Computed values

With r2SCAN+D3(BJ), we obtain for tetragonal Ta₂Se (P4/nmm) (+3% biaxial strain in the (001) plane, other dimensions held) a minimum optical phonon frequency ω_min at the Γ point (imaginary modes negative) of 40.76 cm^-1. With r2SCAN meta-GGA, we obtain for monoclinic In₃AlN₃As (Cm) a minimum optical phonon frequency ω_min at the Γ point (imaginary modes negative) of 49.23 cm^-1.